DFT results

* BaGaSbF (P4/nmm, tetragonal), Mössbauer signal from 121Sb nuclei: r2SCAN+rVV10 Sb Mössbauer isomer shift with respect to InSb 0.12 mm/s, Mössbauer quadrupole coupling of antimony 6.84 mm/s, Sb-site V_zz -15.6 ×10²¹ V/m², asymmetry parameter of the electric field gradient at Sb 0.00
* Ba₂F₅ (Ibam, orthorhombic): r2SCAN meta-GGA B_0 62 GPa
* LaAu₄Ge (Cmcm, orthorhombic): r2SCAN meta-GGA theoretical band gap with SOC 0.00 eV
* C₇H₁₈Br₂N₄OPdS (P1̄, triclinic): r2SCAN+rVV10 O-site V_zz 16.7 ×10²¹ V/m², asymmetry parameter of the electric field gradient at O 0.13, magnitude of the O quadrupole coupling constant 10.4 MHz, highest NQR transition frequency for O 3.10 MHz, S-site V_zz -20.0 ×10²¹ V/m², asymmetry parameter of the electric field gradient at S 0.35
* C₃H₇CoNO₇ (P2₁2₁2₁, orthorhombic): r2SCAN+U+rVV10 shifted to the HSE06 gap long-wavelength index of refraction 1.57, optical permittivity ε_opt 2.46, refractive index at a wavelength of 589 nm 1.59, zero-frequency electronic birefringence Δn(0) 0.042, Δn(589 nm) 0.046, Abbe number V_d 48
* K₃PaSn₂O₆ (P3̄m1, trigonal): r2SCAN meta-GGA V/N 19.1 Å³/atom
* SbBO3 (P21/c): r2SCAN+rVV10 shifted to the HSE06 gap long-wavelength index of refraction 1.93, optical permittivity ε_opt 3.73, refractive index at a wavelength of 589 nm 1.98, zero-frequency electronic birefringence Δn(0) 0.087, Δn(589 nm) 0.098, Abbe number V_d 30
* MgMnO(AsO4) (P212121): r2SCAN+U net spin moment 0.50 Bohr magnetons per atom
* Ca₅As₃F (I4/mcm, tetragonal): r2SCAN meta-GGA ΔE_f -1.86 eV per atom
* Ca₂AgCoF₈ (Cmmm, orthorhombic): r2SCAN+U magnetization 0.27 T, electron spin polarisation at ε_F -100 %
* Pd₃AuTe₈ (C2/m, monoclinic): r2SCAN+rVV10 N_4d(E_F) of Pd in states/(eV·Pd atom) 0.35, N_5d(E_F) of Au in states/(eV·Au atom) 0.24, N_5s(E_F) of Te in states/(eV·Te atom) 0.035, N_5p(E_F) of Te in states/(eV·Te atom) 0.59
* FeGa2SnO6 (P1): r2SCAN+U shifted to the HSE06 gap theoretical energy difference ΔE (absorption onset minus band gap) 2.10 eV, direct optical absorption onset E_onset at 10 μm⁻¹ 4.50 eV, direct absorption coefficient at 589 nm 0.17 per μm, η_max of an ideal 0.5 μm thick solar cell (direct transitions only) 5.1 %
* Ho3Ir (Pnma): r2SCAN meta-GGA ratio of absorption cross-section to particle volume for a small sphere suspended in water at wavelengths of 400 to 700 nm 17 μm²/μm³, ratio of absorption cross-section to particle volume for a small sphere suspended in water at wavelengths of 700 to 1350 nm 6.3 μm²/μm³
* Ta4VSi3 (I4/mcm): r2SCAN meta-GGA theoretical electronic band gap 0.00 eV
* RaCuAmO₂(BO₃) (P4bm, tetragonal): r2SCAN+U V/N 13.0 Å³/atom
* CsSr₂Cl₅ (Immm, orthorhombic): r2SCAN+rVV10 elastic stiffness C11 39.5 GPa, elastic stiffness C12 17.2 GPa, elastic stiffness C13 13.3 GPa, elastic stiffness C22 57.1 GPa, elastic stiffness C23 16.4 GPa, elastic stiffness C33 48.3 GPa
* Sr8AgN2 (C2/m): r2SCAN+rVV10 ΔE_f -0.30 eV per atom
* BaAuScS₃ (P2₁/m, monoclinic): r2SCAN shifted to the HSE06 gap long-wavelength index of refraction 2.67, optical permittivity ε_opt 7.15, refractive index at a wavelength of 589 nm 2.92, zero-frequency electronic birefringence Δn(0) 0.070, Δn(589 nm) 0.106, direct optical absorption onset E_onset at 1 μm⁻¹ 0.86 eV
* VAgAu₂ (P4/mmm, tetragonal): r2SCAN meta-GGA ΔE_f -0.13 eV per atom
* Y₃BiSb₂ (Immm, orthorhombic): HSE06 hybrid DFT theoretical band gap with SOC 0.00 eV
* Tl₂VBr₆ (C2/m, monoclinic): HSE06 hybrid DFT theoretical electronic band gap 1.38 eV
* SrMn₂Pt₃ (P6/mmm, hexagonal): r2SCAN meta-GGA elastic stiffness C11 186 GPa, elastic stiffness C12 66.0 GPa, elastic stiffness C13 89.6 GPa, elastic stiffness C33 246 GPa, elastic stiffness C44 55.1 GPa
* HfTi3In2C2 (P3m1): r2SCAN meta-GGA average net Bader charge per Hf atom 1.54 e, average net Bader charge per Ti atom 1.49 e, average net Bader charge per In atom -0.84 e, average net Bader charge per C atom -2.17 e
* MoF₅ (Pbcm, orthorhombic): r2SCAN+U+rVV10 net spin moment 0.00 Bohr magnetons per atom
* C10H18P2Pb (C2/c): r2SCAN+rVV10 shifted to the HSE06 gap theoretical energy difference ΔE (absorption onset minus band gap) 0.58 eV, direct optical absorption onset E_onset at 10 μm⁻¹ 3.35 eV, direct absorption coefficient at 589 nm 0.00 per μm, η_max of an ideal 0.5 μm thick solar cell (direct transitions only) 4.2 %
* HfRh₆Ge₃P (P6̄m2, hexagonal): r2SCAN meta-GGA ΔE_f -0.70 eV per atom
* Nd₂Cu₂Cd (Cmmm, orthorhombic): r2SCAN meta-GGA reflectance at a wavelength of 450 nm 43 %, reflectance at a wavelength of 550 nm 53 %, reflectance at a wavelength of 633 nm 60 %, reflectance at a wavelength of 650 nm 61 %
* Ta₅Nb₆Au (Immm, orthorhombic): r2SCAN meta-GGA B_0 190 GPa
* La₆Au₂NS (P2₁/c, monoclinic): r2SCAN+rVV10 number of electrons in occupied 5d states per La atom 2.0, La 5d-band center vs. E_F (occupied states) -1.84 eV, number of electrons in occupied 4f states per La atom 0.1, La 4f-band center vs. E_F (occupied states) -2.19 eV, number of electrons in occupied 5d states per Au atom 9.5, Au 5d-band center vs. E_F (occupied states) -4.92 eV
* MoPd₅Cu₄ (P4/mmm, tetragonal): r2SCAN meta-GGA ratio of absorption cross-section to particle volume for a small sphere suspended in water at wavelengths of 400 to 700 nm 15 μm²/μm³, ratio of absorption cross-section to particle volume for a small sphere suspended in water at wavelengths of 700 to 1350 nm 4.0 μm²/μm³
* Ti₃PtN (I4/mcm, tetragonal): r2SCAN meta-GGA ratio of absorption cross-section to particle volume for a small sphere suspended in water at wavelengths of 400 to 700 nm 13 μm²/μm³, ratio of absorption cross-section to particle volume for a small sphere suspended in water at wavelengths of 700 to 1350 nm 4.4 μm²/μm³
* HoNi₂P₂ (I4/mmm, tetragonal): r2SCAN meta-GGA Ni-site V_zz 1.21 ×10²¹ V/m², asymmetry parameter of the electric field gradient at Ni 0.00, magnitude of the Ni quadrupole coupling constant 4.72 MHz, highest NQR transition frequency for Ni 2.36 MHz, P-site V_zz 6.19 ×10²¹ V/m², asymmetry parameter of the electric field gradient at P 0.00